Task: estimate the derived from the filling of voids (a learned potential's choice of filling) result for triclinic TiV$_{2}$O$_{4}$ (space group P$\bar{1}$) (element: Li).
Answer: Li insertion capacity 121 mAh/g

Q: What does r2SCAN meta-GGA give for cubic KU$_{2}$O$_{6}$ (space group Fm$\bar{3}$m)?
A: The Li insertion capacity is 43 mAh/g.

Task: estimate the r2SCAN meta-GGA result for monoclinic uranium(V) oxide (space group C2/c).
Answer: Li insertion capacity 24 mAh/g

Task: estimate the r2SCAN+U result for zircon gadolinium orthovanadate.
Answer: Li insertion capacity 96 mAh/g